| Compound | Space group | Case | Method | Net spin on all the Be atoms [electrons] | Net spin on all the C atoms [electrons] | Net spin on all the Sc atoms [electrons] | Net spin on all the Si atoms [electrons] |
|---|---|---|---|---|---|---|---|
| 4H-carborundum | P6_3mc | Be_Si-Sc_Si complex, 4H polytype, charge -2, spin 1/2, on the hexagonal site of Si and the quasi-cubic site of Si, about Cs symmetry | r2SCAN on HSE06 geometries | 0.00 | 0.86 | 0.11 | 0.03 |